α-cristobalite SiO2(101) with 4.9 F per nm², etch step (*O)SiF3 + H(g) → *OH + SiF3(g) (H• breaking the last Si-O back bond, from the O side; once the site has reacted with 2 HF), 1.63 nm² cell / HSE06-D3(BJ)//r²SCAN+rVV10 with a ωB97M-V cluster correction (remark: not checked against measurements; a better way to the gas may need less) / desorption energy of the gaseous product: 0.52 eV